Compound; Space group; Case; Theory; Remark; Isotropic component of the aluminum-27 hyperfine interaction [MHz]; b(²⁷Al) = (A∥ − A_iso)/2 [MHz]
theta-Al2O3; C2/m; N on O's site next to a vacancy of Al, charge -3, spin 1/2, on the Al site with 4 O at a mean 1.77 Å and the O site with 3 Al at a mean 1.83 Å, about Cs symmetry, nucleus: Al with 4 O at 1.76 to 1.83 Å, 2.47 Å from the atom with the most spin, mean of 2 alike; HSE06; the isotropic part lacks core polarization; -5.35; 0.66
AlN; -; Y-vacancy pair (Y_Al–Va_N), charge -2, spin 1/2, about Cs symmetry, nucleus: Al with 3 N at 1.93 to 1.98 Å, 2.8 Å from the atom with the most spin; HSE06; the isotropic part lacks core polarization; -59.9; -3.85